Simulation summary

According to DFT-PBEsol, Ti2AlC MAX phase (P63/mmc) (at 10 GPa) has a volume change of -5.857 %. At the DFT-PBEsol level, cristobalite-type boron arsenate (under 10 GPa) shows a volume change of -14.27 %. According to DFT-PBEsol, delafossite AgInO2 (R-3m) (at 8 GPa) has a volume change of -5.730 %. At the DFT-r2SCAN level, tetragonal yttrium dicarbide (No. 139) (under 3 GPa) shows a volume change of -2.459 %. According to DFT-r2SCAN, hcp elemental cadmium (under 3 GPa) has a volume change of -5.118 %. At the DFT-PBEsol level, zircon-type lutetium vanadate (under 3 GPa) shows a volume change of -1.923 %. According to DFT-r2SCAN, rhombohedral lanthanum aluminium oxide (No. 167) (under 12 GPa) has a volume change of -5.171 %. According to DFT-PBEsol, wurtzite zinc monoxide (No. 186) (under 6 GPa) has a volume change of -3.674 %. At the DFT-r2SCAN level, CaSb2Zn2 (No. 164) (under 3 GPa) shows a volume change of -5.246 %. At the DFT-PBEsol level, hcp Ru (P63/mmc) (at 3 GPa) shows a volume change of -0.842 %. At the DFT-PBEsol level, dolomite C2CaMgO6 (No. 148) (under 3 GPa) shows a volume change of -3.003 %. According to DFT-r2SCAN, platinous sulfide (No. 131) (under 8 GPa) has a volume change of -5.135 %. At the DFT-PBEsol level, wurtzite CdSe (P63mc) (at 4 GPa) shows a volume change of -6.365 %. At the DFT-PBEsol level, AlB2-type titanium diboride (No. 191) (under 7.5 GPa) shows a volume change of -2.674 %. According to DFT-PBEsol, wurtzite zinc monosulfide (under 8 GPa) has a volume change of -7.872 %. At the DFT-PBEsol level, beryllium (No. 194) (under 4.5 GPa) shows a volume change of -3.370 %. According to DFT-PBEsol, wurtzite boron monophosphide (under 1.5 GPa) has a volume change of -0.867 %. At the DFT-PBEsol level, infinite-layer CaCuO2 (under 10 GPa) shows a volume change of -6.753 %. At the DFT-r2SCAN level, WC-type tantalum(III) nitride (under 3 GPa) shows a volume change of -0.816 %. At the DFT-PBEsol level, 3R-copper aluminum dioxide (under 8 GPa) shows a volume change of -4.147 %. According to DFT-PBEsol, β-elemental tin (under 1.5 GPa) has a volume change of -2.480 %. At the DFT-PBEsol level, D022 TiAl3 (I4/mmm) (at 6 GPa) shows a volume change of -4.761 %. According to DFT-PBEsol, CaMg2Bi2 (P-3m1) (at 2 GPa) has a volume change of -4.662 %. At the DFT-PBEsol level, hcp yttrium (under 1.5 GPa) shows a volume change of -3.373 %. At the DFT-PBEsol level, w-boron nitride (No. 186) (under 4 GPa) shows a volume change of -1.010 %. According to DFT-PBEsol, OsO2 (P42/mnm) (at 2.5 GPa) has a volume change of -0.803 %. At the DFT-PBEsol level, ordered ZnSe0.5Te0.5 (No. 115) (under 4 GPa) shows a volume change of -5.924 %. At the DFT-PBEsol level, layered lithium cobalt dioxide (under 10 GPa) shows a volume change of -5.522 %. According to DFT-PBEsol, hexagonal ReB2 (P63/mmc) (at 4 GPa) has a volume change of -1.112 %. According to DFT-PBEsol, tantalum monophosphide (No. 109) (under 2 GPa) has a volume change of -0.890 %. At the DFT-PBEsol level, stishovite (silicon(IV) oxide) (under 5 GPa) shows a volume change of -1.651 %. According to DFT-PBEsol, wurtzite GeC (P63mc) (at 3 GPa) has a volume change of -1.505 %.